- single Ru atom on S-deficient freestanding monolayer 1T-SnS2, one S atom removed from the top surface, most stable binding configuration: r2SCAN+rVV10 Δz from the sheet mid-plane (positive upward) -0.08 angstrom, electrons lost by Ru according to Bader charge analysis 0.53 e, Hirshfeld spin moment of Ru 0.00 Bohr magnetons, net magnetic moment (spin) 0 Bohr magnetons, nearest-neighbour Ru–S distance 2.30 angstrom, nearest-neighbour Ru–Sn distance 2.69 angstrom
- bimolecular oxidative-addition reaction between Ir(CH2CHCH2)(CO)2(g) and SiH2Cl2(g) producing Ir(CH2CHCH2)(SiH2Cl)Cl(CO)2(g): ωB97M-V//ωB97X-D3(BJ) (remark: this method missed its lab check on transition metals' reaction enthalpies) Δ_rH(298 K) -37.2 kJ/mol, reaction free energy ΔG at 100 °C and 1 bar 29.9 kJ/mol, reaction free energy ΔG at 200 °C and 1 bar 48.1 kJ/mol, reaction free energy ΔG at 300 °C and 1 bar 66.3 kJ/mol, reaction free energy ΔG at 400 °C and 1 bar 84.3 kJ/mol
- elementary step CF2O* + * → CFO* + F* on Rh(211): r2SCAN+rVV10//rev-vdW-DF2 (remark: the same calculation in rev-vdW-DF2 missed its lab check; the slab's lower magnetic state isn't used) reaction barrier measured from the adsorbed reactant 0.26 eV, apparent activation barrier, referenced to the gas-phase reactant -0.90 eV
- the gas-phase reaction Ru(acac)3 + H2O → Ru(OH)(acac)2 + Hacac, acac: acetylacetonato: transition-state theory on ωB97M-V//PBE0-D3(BJ) (remark: not checked against measurements; the saddle lies below the separated products; the barrier from the reactants' complex may be much higher) log10 k_eff (s⁻¹) per molecule at 100 Pa co-reactant pressure and 200 °C -7.4, log10 k_eff (s⁻¹) per molecule at 100 Pa co-reactant pressure and 300 °C -5.7, log10 k_eff (s⁻¹) per molecule at 100 Pa co-reactant pressure and 400 °C -4.5
- OsAl (space group Pm-3m), antisite Al on the Os sublattice: r2SCAN + dilute-defect thermodynamics (remark: not checked against measurements) effective defect formation energy in the stoichiometric compound at low temperature 0.96 eV
- baddeleyite (zirconium(IV) oxide), substitutional Si on the Zr site, spin magnetic moments of 0 and 1 μB in charge states 0 and -1, respectively, metastable in charge state 0: DD-r2SCAN (remark: the host also self-traps holes; such values missed their lab check) E_em for hole capture at q = -1 (vertical, if radiative) 2.77 eV
- atomic Cl adsorbed on aminated monoclinic HfO2(001), with 3.8 bridging NH2 and 3.8 bridging OH per nm², adsorbate loading of 0.95 per nm²: RPBE-D3//r2SCAN+rVV10 (remark: not checked against measurements; the surface is metastable, as it has a lower form) adsorption energy E_ads (negative = exothermic) -1.43 eV, adsorption energy E_ads, with ½ E(Cl2) as the adsorbate reference -0.13 eV
- amorphous indium gallium zinc oxide (In:Ga:Zn = 4:1:1 in atomic ratio) with interstitial hydrogen, E_F at CBM, ½H2 as reference state, 174-atom structure no. 2: DD-PBE0 (remark: a learned potential made the glass; not checked against measurements) min. E_f over sites (charge state +1) -0.93 eV, formation energy of the charge -1 defect at its most stable site, with only hydrides counted in the -1 state 0.47 eV
- splitting of the Ta–N bond of TaO(OH)2-NHTaO(OH)2 (a molecular model of the oxidised surface of tantalum nitride) on reaction with HF in water, explicit solvation by 3 further H2O, 1 mol dm⁻³ etchant, mechanism in which the metal first coordinates the new ligand: ωB97M-V/SMD//B3LYP-D4 (remark: this method missed its lab check; B3LYP-D4 and ωB97M-V disagree, so the saddle may be misplaced; a lower path may exist; the metal has fewer neighbors than in many solids, so may react far more easily than its film; the metal may hold too few waters; ωB97M-V's barriers on metals are below measured ones; forms with a further bridge, which can be much lower, were left out) ΔG‡ at 25 °C (maximum rise in G from the reactants or any prior minimum) 146.5 kJ/mol, log10 of the per-bond transition state theory rate in s⁻¹ at 25 °C in 1 M etchant -12.9
- gaseous GaBr2(NCMe), name: (acetonitrile)dibromogallium: ωB97M-V//ωB97X-D3(BJ) (remark: not checked against measurements) adiabatic ionization energy 6.21 eV
- bare (100) face of TiN, reaction Ru(chd)(CO)3 → Ru(chd)(CO)2* + CO* (Ru(chd)(CO)3 = tricarbonyl(1,3-cyclohexadiene)ruthenium), cell footprint 1.16 nm²: RPBE//r2SCAN+rVV10 (remark: not checked against measurements) annealed-surface reaction energy, separated reactants to adsorbed products 0.99 eV
- Co on Mo's site beside a vacancy of S in free-standing monolayer 2H-MoS2: r2SCAN+rVV10+SOC (remark: such values missed their lab check) double acceptor level (-1/-2) above E_v 2.11 eV, double acceptor level (-1/-2) below E_c -0.38 eV, absolute (-1/-2) transition level (vacuum level = 0) -4.01 eV
- subsurface interstitial C under the Al-terminated RuAl(100) surface, 1.4 C atoms/nm², most stable site up to 2.15 Å deep: r2SCAN+rVV10 on rescaled rev-vdW-DF2 geometries (remark: the same calculation in rev-vdW-DF2 missed its lab check on pure metals) absorption energy (μ_C = E(CH4) − 2 E(H2), gas-phase references, exothermic negative) 3.37 eV, relative energy vs. surface C 0.68 eV
- Heusler Pd2HfAl (space group Fm-3m): r2SCAN+SOC (remark: not checked against measurements; the lattice has imaginary phonons at 295 K in one or more functionals) combined area of the spin-up and spin-down Fermi surfaces 26.4 Å⁻², ⟨v_F⟩ 5.33 ×10⁵ m/s, density of states at the Fermi level 0.540 states/(eV atom)
- amorphous In2O3, O atom (neighbours In at 2.04 Å (which has 5 O), In at 2.14 Å (5 O), In at 2.18 Å (5 O), In at 2.19 Å (6 O); 3.24 Å from the defect) at an O vacancy holding one H (charge +1; as H on metal; the missing O was bonded to 3 In; nearest metals In at 2.0 Å, In at 2.2 Å, In at 2.5 Å, In at 3.2 Å and In at 3.7 Å): DFT-r2SCAN (remark: such values missed their lab check; a learned potential made the glass; the sign means little, as η is near 1) ¹⁷O quadrupole coupling constant (C_Q) 1.64 MHz, η_Q 0.98
- MgF2 (110) surface, reaction Mg(HCOO)* + F* + HCOOH(g) → Mg(HCOO)2* + HF(g) at a top Mg atom (originally bonded to 5 F), simulation cell with a 1.58 nm² cross-section parallel to the surface: r2SCAN+rVV10 (remark: not checked against measurements; a state may be metastable) ΔE_uptake of the ligand 0.20 eV
- anatase titanium(IV) oxide (space group I4_1/amd), vacant Ti site, -3 charge state, S = 1/2, near-C2v symmetry: DD-PBE0 on HSE06 geometries (remark: this charge is never the stable one) total net spin on oxygen atoms 1.07 electrons, total net spin on titanium atoms -0.07 electrons
- gaseous CuO2, name: copper dioxide: PBE0-D3(BJ)//ωB97X-D3(BJ) (remark: not checked against measurements; the double hybrid and the other functionals disagree) first VDE of the corresponding monoanion 3.23 eV
- the aqueous cleavage of the Si-O bond of Si(OSiH3)2(SiH3)-OSiH3 (a cluster model of silicon's native oxide) by acid hydrolysis with H3O⁺, 3 further explicit waters, etchant at 1 mol/L, associative path: LC-ωPBE-D3(BJ)/SMD//B3LYP-D4 (remark: this method missed its lab check; in ωB97M-V/SMD it lies below a neighboring minimum, so is no barrier from that side; probably too high, as the hydronium must stay beside the bond) ΔG‡(TS1) vs. separated reactants (Si–O formation + H transfer, 25 °C) 89.0 kJ/mol
- transition state in the aqueous cleavage of the Ti-O bond of TiF3-OTi(OH)3 (a cluster model of TiO2) by OH⁻, 3 further explicit waters, etchant at 1 mol/L, hydrolysis; at this point: Ti-O breaks: ωB97M-V/SMD//B3LYP-D4 Wiberg index of the scissile Ti–O bond to the leaving group 0.04, IAO partial charge of the central Ti 1.57 e, IAO partial charge of the leaving oxygen atom -0.81 e
- gaseous BCl(OiPr), name: chloro(isopropoxo)boron: ωB97X-D3(BJ) ZPVE 2.810 eV
- gas-phase DI channel e⁻ + SbCl3(PH3) → 2e⁻ + SbCl2(PH3)⁺ + Cl: B2GP-PLYP-D3(BJ)//ωB97X-D3(BJ) (remark: not checked against measurements) 0 K thermochemical threshold energy 10.06 eV
- gas-phase dissociative electron attachment e⁻ + n-C3F7OCH3 → CH3OCF2CFCF3 + F⁻, parent molecule: heptafluoropropyl methyl ether: B2GP-PLYP-D3(BJ)//ωB97X-D3(BJ) (remark: not checked against measurements) 0 K thermochemical threshold energy 1.54 eV
- amorphous InGaO_x (In/Ga = 3/1), O atom (bonded to 4 In; 2.95 Å from the defect) at an O vacancy (charge +2; the missing O was bonded to 2 In and 1 Ga; nearest metals In at 2.5 Å, In at 2.6 Å, Ga at 2.9 Å, Ga at 3.1 Å and In at 3.5 Å): LAK on r2SCAN geometries (remark: such values missed their lab check; a learned potential made the glass) ¹⁷O quadrupole coupling constant (C_Q) 1.99 MHz
- h-boron nitride, substitutional H on the N site: DFT-HSE06 (remark: the host's gap may be too narrow) transition level (+2/0) above E_v 1.42 eV, transition level (+2/0) below E_c 4.10 eV, acceptor level (0/-1) above E_v 4.99 eV, acceptor level (0/-1) below E_c 0.53 eV
- gas-phase ion-pair formation e⁻ + InMe(NHtBu) → InMe⁻ + NHtBu⁺ (rearranged) + e⁻: PBE0-D3(BJ)//ωB97X-D3(BJ) (remark: not checked against measurements) 0 K thermochemical threshold energy 6.07 eV
- gas-phase reaction CrO2(OtBu)2 → CrO2(OH)(OtBu) + Me2C=CH2: CCSD(T)//PBE0-D3(BJ) (remark: not checked against measurements) ΔH_rxn at 298 K 87.7 kJ/mol
- CoCp2 adsorbed on hydroxylated α-Al2O3(0001), with 15.3 bridging OH per nm², coverage 0.73 × 10¹⁴ cm⁻², molecular state: RPBE-D3//r2SCAN+rVV10 (remark: not checked against measurements) adsorption energy E_ads (negative = exothermic) -0.79 eV
- β-Si3N4(0001) terminated by 6.0 NH2 and 6.0 NH per nm², after substitution of 2.0 NH2 per nm² by F, reaction NH2(surface) + HF(g) → F(surface) + NH3(g), simulation cell with a 1.50 nm² cross-section parallel to the surface: r2SCAN+rVV10 (remark: not checked against measurements) mean ΔE_rxn from zero up to this coverage -1.08 eV, avg. reaction energy, initial coverage 0.7 nm⁻², final coverage as stated -1.11 eV
- the reaction Ir(C2H4)2(Cp)* → Ir(C2H4)2* + (Cp)* on Al/Ir-terminated IrAl(110): harmonic transition-state theory on RPBE//rev-vdW-DF2 (remark: the path may rise further; a lower path, on which other bonds change too, may exist; only an estimate, as no saddle converged) log10(k_rev/s⁻¹) at 300 °C, per site at unit coverages -17.3, log10 of the reactive uptake coefficient per gas-surface collision at T = 300 °C -28.7
- amorphous multicomponent oxide with In, Ga and Zn cations in a mole ratio of 3:1:2, O atom (bonded to 2 In and 1 Zn; 3.13 Å from the defect) at an O vacancy (charge 0; the missing O was bonded to 2 In, 1 Ga and 1 Zn; nearest metals Ga at 1.5 Å, In at 1.9 Å, Zn at 2.0 Å, In at 2.6 Å and Ga at 3.0 Å): HSE06 on r2SCAN geometries (remark: such values missed their lab check; a learned potential made the glass) ¹⁷O quadrupole coupling constant (C_Q) 4.28 MHz
- CH2CN(ads) → CH2(ads) + CN(ads) on mixed-terminated (Ni/Si) NiSi(111): rev-vdW-DF2 (remark: this method missed its lab check) reaction barrier measured from the adsorbed reactant 1.98 eV